Computed values

When TiAl (I41/amd) is calculated with r2SCAN meta-GGA, the a-axis length is 3.842 Å, the lattice parameter c is 8.791 Å, the mass density is 3.832 g/cc, the avg. NN distance rNN is 2.716 Å and the minimum distance between any two atoms is 2.716 Å. In experiments on TiAl (P4/mmm), the density is 3.8 g/cm³ (stoichiometric binary).

We ran r2SCAN meta-GGA on SrCaAg2F8 (I422) and found that its V/N is 14.6 Å³ per atom.

When a (110)-oriented surface of MgMnF4 (C2/c) (thickness t = 9.2 Å) is calculated with r²SCAN+rVV10, the CBM depth below vacuum is 2.30 eV.

We ran DFT (PBEsol) on a (10-10)-oriented surface of MgYRh (P-62m) (thickness t = 12.5 Å) and found that its density of states within about 0.2 eV of the Fermi energy is 0.452 states/eV per atom.

When the (100) surface of UNCl (P4/nmm) (7.6 Å film) is calculated with r2SCAN meta-GGA, the max. atomic spin moment ms is 2.125 μ_B.

We ran optB86b-vdW on Ga3AlP3As (Pmm2) and found that its computed max. energy gap near EF is 1.420 eV and its computed ε(lowest unoccupied) − ε(highest occupied) is 1.420 eV.

We ran HSE06 hybrid DFT on perovskite CsCaH3 and found that its computed energy band gap is 4.32 eV.

When Ag2Al2SO3 (C2) is calculated with r2SCAN meta-GGA, the harmonic mean of the directional hole effective masses is 1.892 mₑ, the Hill shear modulus is 27.80 GPa, the Young's modulus (Voigt–Reuss–Hill average) is 75.76 GPa, the ω_max(Γ) of the simulation cell is 877.0 cm⁻¹, the ν_VRH is 0.362 and the polycrystalline longitudinal sound velocity is 5.082 km/s.

When a neutral F interstitial in PdTl2F5 (P4/mmm) (32-atom cell) is calculated with PBEsol+DMFT, the largest persistent d-electron local moment in the paramagnet is 0.526 μ_B and the maximum short-time (τ = 0) d-shell moment is 1.141 μ_B.

When neutral antisite Hf on the Ru sublattice in HfRuNiSi2 (I-4m2) (25-atom supercell, elemental reference states) is calculated with HSE06 hybrid DFT (remark: doubtful: it includes the strain energy of another functional's geometry), the defect formation energy is 2.53 eV.

When a (110)-oriented surface of rocksalt GaTe (Fm-3m) (thickness t = 4.1 Å) is calculated with HSE06 hybrid DFT (remark: doubtful: it includes the strain energy of another functional's geometry), the surface energy γ is 0.20 J m-2.

When a (001)-oriented surface of rocksalt NpSe (thickness t = 11.4 Å) is calculated with LDA+SOC (remark: doubtful: it includes the strain energy of another functional's geometry), the surface energy γ is 1.00 J m-2.

When Ba replacing Sr in CrB-type SrGe (site fraction 1/16) is calculated with DFT-LDA, the density of states within about 0.4 eV of the Fermi energy is 0.388 states/eV per atom.

We ran HSE06 hybrid DFT on Zr replacing vanadium (next to 3 F and 3 O) in V4O3F5 (Imm2) (site fraction 1/12) (remark: doubtful: the cells may be in different spin or electronic states, so their differences needn't come from the stated change) and found that its computed max. energy gap near EF is 1.312 eV, its computed ε(lowest unoccupied) − ε(highest occupied) is 1.312 eV and its max. atomic spin moment ms is 2.369 μ_B.

When Si replacing Se in cinnabar-type HgSe (x_Si = 8.33%) is calculated with HISS (remark: doubtful), the computed max. energy gap near EF is 0.615 eV. Measurements on undoped HgSe (F-43m) find a band gap of 0.0 eV (zero-gap material).

When InGa4PN3Sb (Cm) is calculated with PET-OMat-S (machine-learned potential), the bulk modulus is 93 GPa.